Computed values

- orthorhombic ScAlGe(100) surface (Cmcm, no. 63): r2SCAN (remark: on (100), C next to Al and Sc, H to Ge and Sc) energy of CH4's fragments side by side in r2SCAN 0.91 eV